First-principles data

crystal	theory	remark	log10 of the desorption rate constant in s⁻¹ at 200 °C	log10 of the desorption rate constant in s⁻¹ at 300 °C	log10 of the desorption rate constant in s⁻¹ at 400 °C
SiH₄ on Si-terminated CoSi₂(111)	detailed balance with unit sticking on optB88-vdW//rev-vdW-DF2	the same calculation in rev-vdW-DF2 missed its lab check on binding energies; an adsorbed state has a lower form, perhaps behind a barrier	11.3	11.6	11.7